Crystal, System, Functional, Wiberg bond order between the central In and the leaving O
"the third transition state in the aqueous cleavage of the In-O bond of In(OH)2(H2O)-OZn(OH)(H2O)2 (a cluster model of an oxide of In, Ga, Zn or Sn, such as IGZO or ITO) by HF2⁻", "3 further explicit waters, etchant at 1 mol/L, a path on which the metal first binds the new group; at this point: 2 H transfers", ωB97M-V/SMD//B3LYP-D4, 0.24